DFT results

According to PW91, YMnSi in No. 129 has a DOS within ~0.2 eV of E$_F$ of 0.785 states/eV per atom, a spin polarization ratio near the Fermi energy of -39.81 % and a largest atomic spin magnetic moment of 1.900 μ_B.
At the GGA-PBEsol level, V$_4$Co$_4$N in No. 44 (ε = -3% along [010], all other strain components zero) shows a DOS within ~0.2 eV of E$_F$ of 1.185 states/eV per atom, a spin polarization ratio near the Fermi energy of -8.17 %, a largest atomic spin magnetic moment of 0.301 μ_B, an energy relative to the unstrained structure of 9.764 meV per atom and a stress along the uniaxial loading direction (positive for tension) of -9.909 GPa.
According to GGA-PBE, Mn2Ni4InSb in R-3m (+1% biaxial strain in the (0001) plane, other dimensions held) has a DOS within ~0.2 eV of E$_F$ of 0.643 states/eV per atom, a spin polarization ratio near the Fermi energy of -27.23 %, a largest atomic spin magnetic moment of 3.640 μ_B, an energy relative to the unstrained structure of 2.616 meV per atom and an average in-plane stress (tensile positive) of 3.062 GPa.
According to LAK, CuSn in P63/mmc (on the lattice of AuSn) has a DOS within ~0.2 eV of E$_F$ of 0.425 states/eV per atom and an average v$_F$ of 10.08 10⁵ m/s.
At the GGA-PBE level, Co2Ni2As3P in Pmm2 (at 10 GPa) shows a DOS within ~0.2 eV of E$_F$ of 0.575 states/eV per atom.
At the GGA-PBE level, Pt$_3$NiSi$_4$ in No. 6 shows a DOS within ~0.2 eV of E$_F$ of 0.263 states/eV per atom.
At the GGA-PBEsol level, Ru3Ga in Fm-3m shows a DOS within ~0.2 eV of E$_F$ of 0.891 states/eV per atom, an average v$_F$ of 2.315 10⁵ m/s, a spin polarization ratio near the Fermi energy of -12.74 % and a largest atomic spin magnetic moment of 0.919 μ_B.
According to r²SCAN, Nb3Mo3C4 in P4mm (-1.6% biaxial strain in the (001) plane) has a DOS within ~0.2 eV of E$_F$ of 0.497 states/eV per atom, an energy relative to the unstrained structure of 12.18 meV per atom and an average in-plane stress (tensile positive) of -9.912 GPa.
At the LDA+U level, HgCoOSe in No. 156 (remark: not the ground state) shows a DOS within ~0.2 eV of E$_F$ of 0.439 states/eV per atom, an average v$_F$ of 5.356 10⁵ m/s, a spin polarization ratio near the Fermi energy of 12.06 % and a largest atomic spin magnetic moment of 2.337 μ_B.
According to r²SCAN, LaFe$_2$Si$_2$ in No. 139 (keeping the LaRu$_2$Si$_2$ lattice) has a DOS within ~0.2 eV of E$_F$ of 0.592 states/eV per atom.
At the LDA level, ReSSe in No. 164 (keeping the WSSe lattice) shows a DOS within ~0.2 eV of E$_F$ of 0.671 states/eV per atom.
At the GGA-PBE level, HfTi$_3$Si$_4$ in No. 47 shows a DOS within ~0.2 eV of E$_F$ of 0.524 states/eV per atom.